Calculations on Ge substituted at the Ru position in non-crystalline Ru80P20 (mean of the per-site values) with RPBE on r2SCAN geometries (remark: the same calculation in r2SCAN missed its lab check; a learned potential made the glass; sites were chosen for an easy hop of the host's atom) yield a difference in vacancy-mediated diffusion activation energy from Ru self-diffusion, taken as barrier difference less vacancy binding energy of -0.52 eV.
Calculations on Re on Ru's site in amorphous Ru80P20 (mean over sites) with r2SCAN (remark: this method missed its lab check; a learned potential made the glass; sites were chosen for an easy hop of the host's atom) yield a difference in vacancy-mediated diffusion activation energy from Ru self-diffusion, taken as barrier difference less vacancy binding energy of 0.23 eV.